Relaxed structures from a DFT study of F on C's site next to Ti on Si's site in SiC (P63mc); 4H polytype

They can include metastable forms, forms that only their symmetry keeps from distorting, and reference structures, such as a clean host or a free molecule. Many lattices were held, and may come from another functional. Learned potentials proposed many of the starting structures, and made any amorphous part.

A supercell with the defect (47 C, 1 F, 47 Si and 1 Ti atoms, net moment 1 μB), relaxed in r2SCAN:
96
Lattice="9.2337 5.3311 0 -9.2337 5.3311 0 0 5.3311 10.0772" pbc="T T T"
Si -9.219 5.338 0.017
Si -3.093 5.32 0.009
Si 0.034 5.317 0.018
Si -4.617 7.982 0.016
Si 1.57 7.99 0.038
Si -1.505 7.974 0.063
C -1.542 2.673 1.883
C 1.553 2.668 1.868
C -6.163 5.329 1.891
C -3.108 5.343 1.877
C 0.037 5.338 1.884
C 3.086 5.327 1.887
C 6.158 5.318 1.875
C -4.631 7.99 1.905
C -1.522 7.987 1.94
C 1.55 7.991 1.919
C 4.598 8.001 1.855
C 0.001 10.66 1.892
Si -1.537 4.504 2.434
Si 6.109 7.085 2.44
Si 0.035 1.765 2.464
Si -4.626 4.44 2.516
Si 1.552 4.437 2.521
Si 4.618 4.437 2.522
Si -6.159 7.103 2.53
Si -3.084 7.115 2.529
Si 0.016 7.104 2.548
Si 3.079 7.1 2.523
Si -1.536 9.774 2.529
Si 1.539 9.772 2.533
C -1.541 4.51 4.288
C 6.106 7.088 4.3
C 0.008 12.44 4.345
C 1.541 4.439 4.413
C -6.174 7.111 4.426
C -3.089 7.122 4.41
C 0.001 7.101 4.437
C 3.068 7.105 4.408
C -4.615 9.779 4.42
C -1.54 9.781 4.42
C 1.525 9.782 4.429
C 4.609 9.773 4.407
Si 7.664 8.025 4.515
Si -3.082 5.345 5.017
Si -0.001 5.319 5.034
Si 3.076 5.332 5.042
Si -7.717 8.006 5.044
Si -4.627 8.004 5.044
Si -1.543 7.999 5.044
Si 1.534 7.999 5.049
Si 4.606 7.994 5.022
Si -3.072 10.675 5.033
Si -0.02 10.682 5.045
Si 3.071 10.664 5.045
F 7.519 8.148 6.118
C -0.014 5.298 6.928
C 4.581 7.947 6.889
C -4.634 8.004 6.929
C -1.532 8.011 6.928
C 1.527 8.006 6.933
C -6.167 10.648 6.926
C -3.064 10.687 6.927
C -0.019 10.708 6.941
C 3.08 10.66 6.928
C 6.18 10.715 6.885
C 1.492 13.322 6.938
Si -1.537 6.224 7.544
Si -3.078 8.897 7.546
Si 3.094 8.878 7.547
Si -4.625 11.547 7.546
Si 4.632 11.542 7.542
Si 1.529 6.211 7.55
Ti 6.333 8.777 7.622
Si -6.18 8.881 7.555
Si -0.005 8.908 7.554
Si 1.541 11.553 7.564
Si -1.541 11.58 7.705
Si -0.015 14.2 7.71
C -1.529 6.216 9.45
C 1.542 6.219 9.447
C -6.155 8.883 9.447
C -3.077 8.884 9.444
C 0.013 8.885 9.449
C 3.094 8.883 9.445
C -4.619 11.547 9.447
C 4.63 11.542 9.442
C 1.553 11.554 9.458
C 6.183 8.858 9.593
C -1.524 11.507 9.565
C 0.045 14.221 9.567
Si -4.618 7.993 10.049
Si -1.533 7.998 10.055
Si 1.556 7.997 10.056
Si -6.156 10.658 10.072
Si 3.092 10.657 10.069
Si 6.168 10.654 10.074

A supercell with the defect (47 C, 1 F, 47 Si and 1 Ti atoms, net moment 1 μB), relaxed in HSE06:
96
Lattice="9.2337 5.3311 0 -9.2337 5.3311 0 0 5.3311 10.0772" pbc="T T T"
Si -9.221 5.338 0.015
Si -3.094 5.322 0.007
Si 0.035 5.317 0.018
Si -4.617 7.983 0.018
Si 1.57 7.989 0.038
Si -1.505 7.974 0.068
C -1.542 2.674 1.884
C 1.553 2.668 1.868
C -6.164 5.33 1.89
C -3.108 5.344 1.876
C 0.037 5.338 1.883
C 3.086 5.327 1.886
C 6.158 5.319 1.876
C -4.632 7.99 1.906
C -1.522 7.987 1.943
C 1.549 7.991 1.919
C 4.597 8.001 1.855
C 0.001 10.66 1.892
Si -1.538 4.504 2.433
Si 6.109 7.087 2.44
Si 0.034 1.766 2.463
Si -4.626 4.44 2.515
Si 1.552 4.437 2.521
Si 4.619 4.438 2.523
Si -6.159 7.103 2.53
Si -3.085 7.116 2.529
Si 0.015 7.103 2.549
Si 3.078 7.1 2.522
Si -1.536 9.775 2.53
Si 1.539 9.772 2.532
C -1.543 4.511 4.287
C 6.105 7.089 4.3
C 0.007 12.44 4.345
C 1.54 4.438 4.413
C -6.173 7.111 4.426
C -3.09 7.123 4.41
C 0.001 7.1 4.439
C 3.067 7.105 4.406
C -4.614 9.781 4.421
C -1.54 9.781 4.42
C 1.526 9.782 4.428
C 4.609 9.773 4.406
Si 7.662 8.026 4.519
Si -3.083 5.347 5.017
Si -0.003 5.317 5.034
Si 3.076 5.333 5.042
Si -7.716 8.005 5.043
Si -4.627 8.005 5.044
Si -1.543 7.999 5.043
Si 1.534 7.998 5.048
Si 4.603 7.994 5.022
Si -3.071 10.677 5.033
Si -0.018 10.681 5.044
Si 3.072 10.664 5.044
F 7.521 8.149 6.123
C -0.02 5.287 6.931
C 4.576 7.947 6.887
C -4.633 8.008 6.929
C -1.532 8.013 6.929
C 1.523 8.002 6.933
C -6.168 10.647 6.926
C -3.057 10.698 6.93
C -0.014 10.706 6.941
C 3.082 10.66 6.928
C 6.178 10.719 6.884
C 1.495 13.319 6.937
Si -1.54 6.224 7.544
Si -3.076 8.902 7.547
Si 3.092 8.875 7.546
Si -4.627 11.55 7.545
Si 4.633 11.545 7.541
Si 1.526 6.207 7.551
Ti 6.325 8.782 7.626
Si -6.179 8.882 7.554
Si -0.005 8.906 7.554
Si 1.546 11.551 7.564
Si -1.525 11.581 7.705
Si -0.009 14.186 7.71
C -1.529 6.216 9.45
C 1.542 6.218 9.447
C -6.156 8.883 9.447
C -3.077 8.886 9.444
C 0.013 8.885 9.449
C 3.094 8.883 9.444
C -4.62 11.547 9.447
C 4.631 11.543 9.442
C 1.553 11.554 9.457
C 6.184 8.857 9.597
C -1.523 11.509 9.564
C 0.042 14.219 9.565
Si -4.618 7.994 10.048
Si -1.533 7.998 10.054
Si 1.556 7.996 10.055
Si -6.156 10.658 10.071
Si 3.093 10.656 10.068
Si 6.168 10.653 10.075

A supercell with the defect (47 C, 1 F, 47 Si and 1 Ti atoms, net moment 1 μB), relaxed in PBEsol:
96
Lattice="9.2337 5.3311 0 -9.2337 5.3311 0 0 5.3311 10.0772" pbc="T T T"
Si -9.22 5.339 0.017
Si -3.096 5.32 0.003
Si 0.033 5.317 0.012
Si -4.619 7.982 0.009
Si 1.572 7.987 0.041
Si -1.506 7.974 0.055
C -1.542 2.675 1.889
C 1.554 2.669 1.867
C -6.165 5.329 1.891
C -3.113 5.344 1.872
C 0.04 5.34 1.879
C 3.086 5.327 1.888
C 6.158 5.318 1.878
C -4.631 7.991 1.9
C -1.523 7.987 1.937
C 1.551 7.99 1.923
C 4.599 8 1.861
C 0 10.658 1.893
Si -1.538 4.51 2.422
Si 6.113 7.087 2.449
Si 0.036 1.765 2.463
Si -4.628 4.44 2.516
Si 1.552 4.438 2.521
Si 4.618 4.437 2.523
Si -6.159 7.103 2.528
Si -3.085 7.116 2.525
Si 0.015 7.104 2.547
Si 3.081 7.099 2.528
Si -1.537 9.773 2.53
Si 1.538 9.771 2.533
C -1.542 4.525 4.275
C 6.115 7.093 4.325
C 0.013 12.438 4.344
C 1.541 4.44 4.413
C -6.173 7.111 4.425
C -3.091 7.124 4.408
C 0.003 7.102 4.437
C 3.072 7.107 4.415
C -4.615 9.78 4.419
C -1.541 9.779 4.42
C 1.525 9.782 4.429
C 4.609 9.774 4.408
Si 7.675 8.036 4.51
Si -3.083 5.347 5.011
Si -0.001 5.321 5.033
Si 3.077 5.331 5.045
Si -7.715 8.006 5.044
Si -4.628 8.003 5.044
Si -1.543 7.998 5.043
Si 4.61 7.998 5.031
Si -3.072 10.67 5.039
Si -0.02 10.681 5.047
Si 3.07 10.664 5.045
Si 1.535 8 5.05
F 7.613 8.239 6.138
C -0.017 5.289 6.929
C 4.587 7.948 6.903
C -4.638 7.994 6.93
C -1.536 8.003 6.928
C 1.523 8.002 6.935
C -6.169 10.643 6.928
C -3.071 10.672 6.928
C -0.028 10.708 6.942
C 3.075 10.656 6.928
C 6.174 10.701 6.884
C 1.488 13.318 6.937
Si -1.539 6.218 7.547
Si 1.525 6.207 7.55
Si -3.083 8.888 7.546
Si -4.625 11.541 7.548
Si 4.626 11.535 7.543
Ti 6.329 8.779 7.605
Si -6.183 8.875 7.556
Si -0.011 8.908 7.554
Si 3.089 8.877 7.551
Si 1.536 11.549 7.563
Si -1.558 11.589 7.694
Si -0.01 14.195 7.714
C 1.541 6.219 9.447
C -6.155 8.881 9.448
C -3.079 8.882 9.444
C 0.01 8.884 9.449
C 3.091 8.883 9.446
C -4.623 11.545 9.445
C 4.628 11.541 9.443
C -1.53 6.216 9.451
C 1.552 11.554 9.456
C 6.182 8.86 9.575
C -1.527 11.508 9.56
C 0.047 14.22 9.57
Si -4.618 7.991 10.051
Si -1.534 7.998 10.056
Si 1.554 7.996 10.055
Si -6.158 10.657 10.072
Si 3.09 10.657 10.07
Si 6.167 10.654 10.071

A supercell with the defect (47 C, 1 F, 47 Si and 1 Ti atoms, net moment 1 μB), relaxed in RPBE:
96
Lattice="9.2337 5.3311 0 -9.2337 5.3311 0 0 5.3311 10.0772" pbc="T T T"
Si -9.219 5.339 0.015
Si -3.095 5.319 0.008
Si 0.035 5.316 0.019
Si -4.619 7.982 0.014
Si 1.571 7.989 0.039
Si -1.504 7.973 0.058
C -1.542 2.674 1.89
C 1.556 2.67 1.864
C -6.165 5.33 1.891
C -3.111 5.343 1.878
C 0.039 5.339 1.886
C 3.086 5.327 1.887
C 6.158 5.317 1.875
C -4.631 7.991 1.904
C -1.523 7.987 1.94
C 1.549 7.991 1.922
C 4.596 8.002 1.856
C 0 10.657 1.89
Si -1.538 4.507 2.433
Si 6.107 7.085 2.44
Si 0.04 1.763 2.458
Si -4.628 4.44 2.517
Si 1.553 4.437 2.523
Si 4.618 4.437 2.523
Si -6.159 7.103 2.53
Si -3.085 7.116 2.529
Si 3.079 7.1 2.525
Si -1.536 9.774 2.529
Si 1.538 9.771 2.533
Si 0.015 7.104 2.55
C -1.543 4.513 4.293
C 6.104 7.088 4.306
C 0.018 12.434 4.333
C 1.541 4.439 4.414
C -6.173 7.112 4.426
C -3.09 7.123 4.411
C 0.001 7.102 4.439
C 3.068 7.106 4.41
C -4.615 9.78 4.42
C -1.54 9.781 4.419
C 1.525 9.782 4.429
C 4.608 9.774 4.408
Si 7.671 8.022 4.493
Si -3.084 5.345 5.018
Si -0.001 5.32 5.037
Si 3.076 5.333 5.043
Si -7.716 8.005 5.043
Si -4.628 8.004 5.045
Si -1.544 8 5.044
Si 1.534 8 5.05
Si 4.606 7.996 5.024
Si -3.072 10.674 5.035
Si -0.019 10.682 5.045
Si 3.07 10.665 5.045
F 7.594 8.11 6.13
C -0.015 5.296 6.93
C 4.583 7.95 6.892
C -4.637 8.004 6.93
C -1.534 8.011 6.929
C 1.525 8.008 6.935
C -6.168 10.649 6.927
C -3.063 10.688 6.928
C -0.027 10.715 6.942
C 3.078 10.662 6.929
C 6.179 10.711 6.888
C 1.484 13.323 6.937
Si -1.537 6.224 7.546
Si 1.527 6.212 7.549
Si -3.08 8.898 7.546
Si 3.092 8.88 7.548
Si -4.624 11.547 7.547
Si 4.629 11.543 7.543
Ti 6.333 8.777 7.615
Si -6.186 8.881 7.554
Si -0.009 8.913 7.554
Si 1.538 11.555 7.564
Si -1.547 11.591 7.708
Si -0.024 14.198 7.712
C 1.542 6.22 9.446
C -6.156 8.883 9.446
C -3.078 8.884 9.444
C 0.012 8.886 9.449
C 3.094 8.885 9.444
C -4.62 11.546 9.446
C 4.629 11.543 9.442
C -1.529 6.218 9.45
C 1.552 11.555 9.457
C 6.181 8.859 9.587
C -1.525 11.504 9.57
C 0.045 14.221 9.57
Si -4.62 7.994 10.048
Si -1.534 8 10.056
Si 1.557 7.998 10.053
Si -6.158 10.658 10.071
Si 3.092 10.658 10.069
Si 6.168 10.656 10.071
